Simulation summary

Crystal  System  Functional  Length of the shortest adsorbate-to-surface N-Ga bond [Å]  Largest change in d(N–H) from the free to the adsorbed molecule [Å]
NH$_{2}$ on hydroxylated β-Ga$_{2}$O$_{3}$(010) (5.8 terminal and 5.8 bridging OH per nm²)  0.73 intact molecules per nm²  r2SCAN+rVV10  2.10  -0.006